Computed values

Formula & Space group & Case & Method & Remark & Result \\
\hline
Cs2PuO2Cl4 & C2/m & - & HSE06 & - & calculated E_LUMO − E_HOMO 2.965 eV; largest local magnetic moment (spin contribution) 2.253 Bohr magnetons \\
Sn₂Si₃C₂Ge₃ & C2, #5 & Al_{Sn} center, substitution level 1/6 & HSE06 & - & calculated E_LUMO − E_HOMO 0.000 eV \\
Zr₂Hf₂S₃Se₅ & P1, #1 & neutral v_{S} center (site 3 of 3), 24-atom supercell & r²SCAN+D3(BJ) & doubtful: the moment doesn't fit the electron count, so bands are partly filled on this k-mesh & calculated E_LUMO − E_HOMO 0.000 eV \\
Sn₂ZrHf₂Se₁₀ & P3̄m1, #164 & neutral v_{Se} center (site 4 of 5), 45-atom supercell & rVV10 & doubtful: the moment doesn't fit the electron count, so bands are partly filled on this k-mesh & calculated E_LUMO − E_HOMO 0.000 eV \\
In5Ga3As8 & P3m1 & Cd substituting for Ga, 1 in 6 & PBEsol & - & calculated E_LUMO − E_HOMO 0.000 eV \\
Cu₂NaKTe₂ & P3̄m1, #164 & Sb_{Te} center, substitution level 1/8 & HSE06 & - & calculated E_LUMO − E_HOMO 0.000 eV \\
Hg₂Cd₃STe₄ & P1, #1 & In_{Cd} center (next to 4 Te), substitution level 1/9 & MS1 & - & calculated E_LUMO − E_HOMO 0.000 eV \\
ordered Mg₀.₁₂₅Cd₀.₈₇₅O & P3m1, #156 & Cu_{Cd} center (site 2 of 3), substitution level 1/21 & HSE06 & - & calculated E_LUMO − E_HOMO 1.281 eV; largest local magnetic moment (spin contribution) 0.778 Bohr magnetons \\
Ge5Si & P21 & - & LDA & - & calculated E_LUMO − E_HOMO 0.016 eV \\
YClBr₂ & C2/m, #12 & Te_{Br} center, substitution level 1/16 & evGW@r²SCAN & - & calculated E_LUMO − E_HOMO 3.634 eV \\
PbMgKCs & Ama2, #40 & - & LDA & - & calculated E_LUMO − E_HOMO 0.017 eV \\
hexagonal GeSb₄Te₇ & - & Pt_{Ge} center, substitution level 1/4 & rev-vdW-DF2 & - & calculated E_LUMO − E_HOMO 0.000 eV \\
AlGa₅As₄Sb₂ & P3m1, #156 & - & PBEsol+D3(BJ) & - & calculated E_LUMO − E_HOMO 0.000 eV \\
InIrMg₂O₆ & R3, #146 & Ni_{Ir} center, substitution level 1/4 & HSE06 & not the ground state & calculated E_LUMO − E_HOMO 0.000 eV; net spin magnetic moment per cell 7 Bohr magnetons; largest local magnetic moment (spin contribution) 1.400 Bohr magnetons \\
OsCsNO₃ & Pnma, #62 & F_{O} center (3-fold site), substitution level 1/12 & HSE06 & - & calculated E_LUMO − E_HOMO 2.594 eV; net spin magnetic moment per cell 1 Bohr magnetons; largest local magnetic moment (spin contribution) 0.322 Bohr magnetons \\
In₂CdSiAs₄ & I4̄2m, #121 & - & optB86b-vdW & - & calculated E_LUMO − E_HOMO 0.089 eV \\
WSnCu₆Se₈ & F4̄3m, #216 & Mn_{Cu} center, substitution level 1/24 & LDA & - & calculated E_LUMO − E_HOMO 0.000 eV \\
SnGeSi₁₀ & P3m1, #156 & neutral Ge_{Si} center (site 5 of 10), 48-atom supercell & WC & - & calculated E_LUMO − E_HOMO 0.000 eV \\
ZrCu₂STe₂ & P1̄, #2 & neutral Zr_{Cu} center (next to 1 Cu, 2 S, 2 Te and 2 Zr), 24-atom supercell & r2SCAN & - & calculated E_LUMO − E_HOMO 0.032 eV \\
ZrV₂MnO₆ & R3, #146 & - & HSE06 & - & calculated E_LUMO − E_HOMO 2.158 eV; largest local magnetic moment (spin contribution) 4.336 Bohr magnetons \\
HgCd₃Se₃Te & P3m1, #156 & neutral Se_{Te} center, 32-atom supercell & AM05 & - & calculated E_LUMO − E_HOMO 0.000 eV \\
Cu3Au-type SnPd₃ & - & Si_{Sn} center, substitution level 1/8 & HSE06 & - & calculated E_LUMO − E_HOMO 0.000 eV \\
OsClBr₃ & Cc, #9 & - & r²SCAN+rVV10 & - & calculated E_LUMO − E_HOMO 0.125 eV \\
tetradymite-type Sb₂SeTe₂ & - & - & rVV10 & - & calculated E_LUMO − E_HOMO 0.151 eV \\